Calculated properties

[r2SCAN+rVV10] Na3VS4 (P-421c) (remark: the crystal is unstable): energy to give off solid S = 0.62 eV per S atom